## Ir(111), with a quarter layer of O in fcc hollows (2×2), Ta atom (in Cl4Ta; bonded to 4 Cl, and to O and 2 Ir of the surface) of reacted TaCl5 (split into Cl4Ta (on Ir and O) and Cl (on Ir)), coverage 0.98 per nm²
RPBE ΔSCF on r2SCAN+rVV10 geometries results
remark: not checked against measurements; other products may be lower; less sure for a transition metal in a compound
EB(Ta 4f7/2) + Φ(adsorbate-free surface) − EB(Ta 4f7/2 of Ta bonded to 5 Cl in gas-phase TaCl5): -3.70 eV

## amorphous SiO2 surface at a coverage of 4.1 OH per nm², Ta atom (in Cl3Ta; bonded to 3 Cl, and to 2 O of the surface) of the adsorbed product of the step O-H* + O-TaCl4* → (O)2TaCl3* + HCl (earlier: TaCl5 binds at O-H and loses Cl as HCl), at a coverage of 0.69/nm²
PBEsol ΔSCF on r2SCAN+rVV10 geometries results
remark: not checked against measurements; one small patch, and a learned potential made the glass; the surface is metastable, as it has a lower form; the product may have lower forms; less sure for a transition metal in a compound
Ta 4f7/2 binding energy shift relative to Ta bonded to 5 Cl in gas-phase TaCl5: -0.65 eV

## distorted cubic TaN(100) without adsorbates, surface Ta atom (bonded to 5 N, and to Si of the adsorbate; 0.6 Å below the adsorbate-free surface's top heavy atom) beside reacted SiH2I2 (split into H2ISi (on Ta) and I (on Ta)), at a coverage of 0.65/nm²
RPBE ΔSCF on r2SCAN+rVV10 geometries results
remark: its lab check passed, but had no case like this; the thin slab distorts; the surface is metastable, as it has a lower form; the slab is probably too thin, so it may be 0.4 eV off; other products may be lower
binding energy offset of the tantalum 4f7/2 photoemission peak from the substrate's own peak: -0.31 eV

## clean amorphous InGaZnO4, Ta atom (in C10H30N5Ta; bonded to 5 N, and to O of the surface) of reacted Ta(NMe2)5 (split into C8H24N4Ta (on Ga and O) and C2H6N (on Ga)), at a coverage of 0.86/nm²
PBEsol ΔSCF on r2SCAN+rVV10 geometries results
remark: not checked against measurements; one small patch, and a learned potential made the glass; other products may be lower; less sure for a transition metal in a compound
core-level Ta 4f7/2 binding-energy shift (relative to Ta bonded to 5 N in gaseous Ta(NMe2)5): 1.37 eV

## bare TaC(100), surface Ta atom (bonded to 6 C; 2.3 Å below the surface's top heavy atom; one of 13 alike)
RPBE ΔSCF on r2SCAN+rVV10 geometries results
remark: its lab check passed, but had no case like this
binding energy offset of the tantalum 4f7/2 photoemission peak from the substrate's own peak: -0.14 eV

## half-monolayer (2×1) phase of O in triply coordinated sites on Mo(110), Ta atom (bonded to 5 Cl, and to O of the surface) of intact adsorbed TaCl5, at a coverage of 0.89/nm²
r2SCAN ΔSCF on r2SCAN+rVV10 geometries results
remark: not checked against measurements; at best metastable, as a reacted form is lower; less sure for a transition metal in a compound
EB(Ta 4f7/2) + Φ(adsorbate-free surface) − EB(Ta 4f7/2 of Ta bonded to 5 Cl in gas-phase TaCl5): -3.42 eV
initial-state Ta 4f7/2 binding energy shift (vs. Ta bound to 5 Cl in gaseous TaCl5, work function of the adsorbate-free surface added): 0.14 eV
Ta 4f7/2 binding-energy shift due to final-state effects, relative to tantalum bonded to 5 chlorine atoms in gaseous TaCl5, after adding the work function of the surface without adsorbates: -3.56 eV

## bare W(110), Ta atom (in Cl4Ta; bonded to 4 Cl, and to 4 W of the surface) of reacted TaCl5 (split into Cl4Ta (on W) and Cl (on W)), coverage 0.88 per nm²
PBEsol ΔSCF on r2SCAN+rVV10 geometries results
remark: not checked against measurements; other products may be lower; less sure for a transition metal in a compound
EB(Ta 4f7/2) + Φ(adsorbate-free surface) − EB(Ta 4f7/2 of Ta bonded to 5 Cl in gas-phase TaCl5): -4.86 eV

## amorphous HfO2 surface at a coverage of 6.7 OH per nm², Ta atom (bonded to 5 Cl, and to O of the surface) of intact adsorbed TaCl5, at a coverage of 0.84/nm²
PBEsol ΔSCF on r2SCAN+rVV10 geometries results
remark: not checked against measurements; one small patch, and a learned potential made the glass; a bond of the surface opens; less sure for a transition metal in a compound
Ta 4f7/2 binding energy shift relative to Ta bonded to 5 Cl in gas-phase TaCl5: -2.70 eV

## RuAl(110) (clean surface), Ta atom (bonded to 5 F, and to 2 Ru and Al of the surface) of intact adsorbed TaF5, at a coverage of 1.00/nm²
r2SCAN ΔSCF on r2SCAN+rVV10 geometries results
remark: not checked against measurements; less sure for a transition metal in a compound
EB(Ta 4f7/2) + Φ(adsorbate-free surface) − EB(Ta 4f7/2 of Ta bonded to 5 F in gas-phase TaF5): -5.81 eV
initial-state Ta 4f7/2 binding energy shift (vs. Ta bound to 5 F in gaseous TaF5, work function of the adsorbate-free surface added): -1.67 eV
Ta 4f7/2 binding-energy shift due to final-state effects, relative to tantalum bonded to 5 fluorine atoms in gaseous TaF5, after adding the work function of the surface without adsorbates: -4.14 eV

## gaseous tantalum pentaiodide (TaI5), Ta atom (bonded to 5 I), molecule in vacuo
HSE06 ΔSCF on r2SCAN+rVV10 geometries results
remark: its lab check passed, but lacked some of these elements; less sure for a transition metal in a compound
Ta 4f7/2 binding energy shift relative to Ta bonded to 5 Cl in gas-phase TaCl5: -1.60 eV

## bare (0001)-oriented ruthenium surface, Ta atom (in C8H24N4Ta; bonded to 4 N, and to Ru of the surface) of reacted Ta(NMe2)5 (split into C8H24N4Ta (on Ru) and C2H6N (on Ru)), at a coverage of 0.99/nm²
RPBE ΔSCF on r2SCAN+rVV10 geometries results
remark: not checked against measurements; other products may be lower; less sure for a transition metal in a compound
core-level Ta 4f7/2 binding-energy shift (relative to Ta bonded to 5 N in gaseous Ta(NMe2)5, after adding the adsorbate-free surface's work function): -0.39 eV

## NiAl(110) (clean surface), Ta atom (bonded to 5 F, and to Ni of the surface) of intact adsorbed TaF5, at a coverage of 1.08/nm²
PBEsol ΔSCF on r2SCAN+rVV10 geometries results
remark: not checked against measurements; less sure for a transition metal in a compound
EB(Ta 4f7/2) + Φ(adsorbate-free surface) − EB(Ta 4f7/2 of Ta bonded to 5 F in gas-phase TaF5): -5.07 eV

## amorphous Al2O3 with 7.2 F per nm², Ta atom (bonded to 5 Cl, and to O of the surface) of intact adsorbed TaCl5, coverage 0.90 per nm²
HSE06 ΔSCF on r2SCAN+rVV10 geometries results
remark: not checked against measurements; one small patch, and a learned potential made the glass; the surface is metastable, as it has a lower form; a bond of the surface opens; less sure for a transition metal in a compound
Ta 4f7/2 binding energy shift relative to Ta bonded to 5 Cl in gas-phase TaCl5: -0.51 eV

## clean (001)-oriented C54 TiSi2 surface, Ta atom (bonded to 5 Cl, and to 2 Si and 2 Ti of the surface) of intact adsorbed TaCl5, at a coverage of 0.64/nm²
r2SCAN ΔSCF on r2SCAN+rVV10 geometries results
remark: not checked against measurements; the thin slab distorts; the surface is metastable, as it has a lower form; at best metastable, as a reacted form is lower; less sure for a transition metal in a compound
EB(Ta 4f7/2) + Φ(adsorbate-free surface) − EB(Ta 4f7/2 of Ta bonded to 5 Cl in gas-phase TaCl5): -6.42 eV
initial-state Ta 4f7/2 binding energy shift (vs. Ta bound to 5 Cl in gaseous TaCl5, work function of the adsorbate-free surface added): -3.21 eV
Ta 4f7/2 binding-energy shift due to final-state effects, relative to tantalum bonded to 5 chlorine atoms in gaseous TaCl5, after adding the work function of the surface without adsorbates: -3.21 eV

## TiN(100) (clean surface), Ta atom (bonded to 5 N, and to N of the surface) of intact adsorbed Ta(NMe2)5, at a coverage of 0.86/nm²
RPBE ΔSCF on r2SCAN+rVV10 geometries results
remark: not checked against measurements; less sure for a transition metal in a compound
core-level Ta 4f7/2 binding-energy shift (relative to Ta bonded to 5 N in gaseous Ta(NMe2)5, after adding the adsorbate-free surface's work function): -2.17 eV

## amorphous Ta2O5 with 4.7 OH per nm², surface Ta atom (bonded to 5 O; 3.6 Å below the surface's top heavy atom; one of 4 alike)
HSE06 ΔSCF on r2SCAN+rVV10 geometries results
remark: its lab check passed, but had no case like this; one small patch, and a learned potential made the glass; the surface is metastable, as it has a lower form; less sure for a transition metal in a compound
binding energy offset of the tantalum 4f7/2 photoemission peak from the substrate's own peak: -0.17 eV

## gaseous (tert-butylimido)tris(ethylmethylamido)tantalum (Ta(NtBu)(NEtMe)3), Ta atom (bonded to 4 N), isolated molecule
RPBE ΔSCF on r2SCAN+rVV10 geometries results
remark: its lab check passed, but lacked some of these elements; less sure for a transition metal in a compound
Ta 4f7/2 binding energy shift relative to Ta bonded to 5 Cl in gas-phase TaCl5: -4.71 eV

## gaseous pentamethoxotantalum (Ta(OMe)5), Ta atom (bonded to 5 O), molecule in vacuo
PBEsol ΔSCF on r2SCAN+rVV10 geometries results
remark: its lab check passed, but lacked some of these elements; less sure for a transition metal in a compound
Ta 4f7/2 binding energy shift relative to Ta bonded to 5 Cl in gas-phase TaCl5: -2.40 eV